Computed values

crystal & system & theory & remark & result \\
\hline
β-trisilicon tetranitride & C_{Si}–C_{Si} pair, charge -1, spin 1/2, about C1 symmetry, nucleus: Si with 4 N at 1.72 to 1.74 Å, 2.58 Å from the atom with the most spin & r2SCAN on HSE06 geometries & this charge is never the stable one; the isotropic part lacks core polarization & isotropic hyperfine constant a(²⁹Si) -86.2 MHz; anisotropic ²⁹Si hyperfine constant b (A∥ = a + 2b) -4.52 MHz \\
pristine surface of amorphous InGaZnO4 & C atom (bonded to H and 2 C) of intact adsorbed hexafluoroacetylacetone (enol), coverage = 0.86/nm2 & r2SCAN ΔSCF on r2SCAN+rVV10 geometries & its lab check passed, but had no case like this; one small patch, and a learned potential made the glass; at best metastable, as a reacted form is lower; a bond of the surface opens & carbon 1s ionisation energy referred to the adsorbate-free surface's vacuum level after calibration against a single measured line 290.50 eV \\
MoO2F2(ads) → MoOF2(ads) + O(ads) on the Mo(111) surface & - & optB88-vdW//rev-vdW-DF2 & this method puts whole depositions too far uphill & ΔEr (each adsorbed species calculated separately) -0.02 eV \\
alpha-quartz silicon(IV) oxide & Bi_{Si}, spin magnetic moments of 0 and 1 μB in charge states +1 and 0, respectively & HSE06 & such energies were too low in their lab check & vertical photoluminescence energy for electron capture at charge +1 4.43 eV; vertical defect-to-conduction-band transition energy, initial charge 0 7.02 eV; vertical optical emission energy, defect to valence band, charge 0 before capture 0.80 eV; vertical absorption energy for exciting a valence band electron to the defect at charge +1 3.40 eV \\